First-principles data

ZrTaIr6 in No. 123
functional: PET-MAD-S 1.6 (machine-learned potential)
stiffness matrix element C44: 218.7 GPa
Poisson's ratio ν_H in the Hill approximation: 0.207
longitudinal sound velocity v_l (polycrystalline): 5.039 km s⁻¹
shear sound speed (polycrystalline): 3.063 km s⁻¹
θ_D from elastic constants: 407.1 K

AgHg2BSe4 in No. 82
functional: DFT (LDA)
stiffness matrix element C44: 24.56 GPa
Poisson's ratio ν_H in the Hill approximation: 0.373
longitudinal sound velocity v_l (polycrystalline): 3.560 km s⁻¹
shear sound speed (polycrystalline): 1.603 km s⁻¹
θ_D from elastic constants: 189.4 K

HfNb2C2 in R-3m
functional: PET-MAD-S 1.6 (machine-learned potential)
stiffness matrix element C44: 34.50 GPa
Poisson's ratio ν_H in the Hill approximation: 0.361
longitudinal sound velocity v_l (polycrystalline): 5.396 km s⁻¹
shear sound speed (polycrystalline): 2.519 km s⁻¹
θ_D from elastic constants: 355.9 K

ordered In0.75Ga0.25Sb in No. 121
functional: DFT-PBEsol
stiffness matrix element C44: 29.69 GPa
Poisson's ratio ν_H in the Hill approximation: 0.282
H_V (empirical estimate): 3.447 GPa
longitudinal sound velocity v_l (polycrystalline): 3.641 km s⁻¹
shear sound speed (polycrystalline): 2.007 km s⁻¹
θ_D from elastic constants: 207.6 K

ZrWSe3Te in No. 156
functional: rVV10
stiffness matrix element C44: 16.65 GPa
Poisson's ratio ν_H in the Hill approximation: 0.225

Zn4S2SeTe in I-4
functional: Stillinger-Weber (force field)
stiffness matrix element C44: 41.89 GPa
Poisson's ratio ν_H in the Hill approximation: 0.313
longitudinal sound velocity v_l (polycrystalline): 5.149 km s⁻¹
shear sound speed (polycrystalline): 2.687 km s⁻¹
θ_D from elastic constants: 315.6 K

MgBe2Zn2S5 in No. 160
functional: PET-OMAD-S (machine-learned potential)
stiffness matrix element C44: 23.94 GPa
Poisson's ratio ν_H in the Hill approximation: 0.313
longitudinal sound velocity v_l (polycrystalline): 6.196 km s⁻¹
shear sound speed (polycrystalline): 3.232 km s⁻¹
θ_D from elastic constants: 412.5 K

GaAl7N4As4 in No. 160
functional: PET-OMAD-S (machine-learned potential)
stiffness matrix element C44: 14.21 GPa
Poisson's ratio ν_H in the Hill approximation: 0.385
H_V (empirical estimate): 3.763 GPa
longitudinal sound velocity v_l (polycrystalline): 5.774 km s⁻¹
shear sound speed (polycrystalline): 2.494 km s⁻¹
θ_D from elastic constants: 333.5 K

SrMg5Bi4 in P-3m1
functional: PET-OMAD-S (machine-learned potential)
stiffness matrix element C44: 19.15 GPa
Poisson's ratio ν_H in the Hill approximation: 0.284
longitudinal sound velocity v_l (polycrystalline): 3.198 km s⁻¹
shear sound speed (polycrystalline): 1.755 km s⁻¹
θ_D from elastic constants: 188.7 K

Ca3Al2Se6 in R3
functional: DFT-PBEsol
stiffness matrix element C44: 10.99 GPa
largest normal-mode wavenumber at the simulation cell's Brillouin-zone center: 405.1 cm^-1
Poisson's ratio ν_H in the Hill approximation: 0.300
longitudinal sound velocity v_l (polycrystalline): 3.274 km s⁻¹
shear sound speed (polycrystalline): 1.751 km s⁻¹
θ_D from elastic constants: 192.6 K

CdSn3Se4 in No. 123
functional: PET-OMat-S (machine-learned potential)
stiffness matrix element C44: 13.09 GPa
Poisson's ratio ν_H in the Hill approximation: 0.297
longitudinal sound velocity v_l (polycrystalline): 3.615 km s⁻¹
shear sound speed (polycrystalline): 1.942 km s⁻¹
θ_D from elastic constants: 215.7 K

SnZr2S3Se3 in No. 156
functional: MACE-MPA-0+D3(BJ) (machine-learned potential)
stiffness matrix element C44: 9.41 GPa
Poisson's ratio ν_H in the Hill approximation: 0.254

CaMgZnAl in No. 216
functional: DFT-HSE06
stiffness matrix element C44: 42.79 GPa
Poisson's ratio ν_H in the Hill approximation: 0.238
longitudinal sound velocity v_l (polycrystalline): 5.136 km s⁻¹
shear sound speed (polycrystalline): 3.012 km s⁻¹
θ_D from elastic constants: 357.3 K

K4CdN2 in No. 166
functional: PET-OMAD-S (machine-learned potential)
stiffness matrix element C44: 11.33 GPa
Poisson's ratio ν_H in the Hill approximation: 0.311
longitudinal sound velocity v_l (polycrystalline): 3.607 km s⁻¹
shear sound speed (polycrystalline): 1.890 km s⁻¹
θ_D from elastic constants: 216.5 K

YFe2Zn in No. 160
functional: PET-OMat-S (machine-learned potential)
stiffness matrix element C44: 31.10 GPa
Poisson's ratio ν_H in the Hill approximation: 0.290
longitudinal sound velocity v_l (polycrystalline): 4.476 km s⁻¹
shear sound speed (polycrystalline): 2.433 km s⁻¹
θ_D from elastic constants: 312.7 K

In2AlAs2Sb in No. 119
functional: DFT-PBEsol
stiffness matrix element C44: 33.38 GPa
Poisson's ratio ν_H in the Hill approximation: 0.294
H_V (empirical estimate): 3.942 GPa
longitudinal sound velocity v_l (polycrystalline): 4.157 km s⁻¹
shear sound speed (polycrystalline): 2.246 km s⁻¹
θ_D from elastic constants: 245.0 K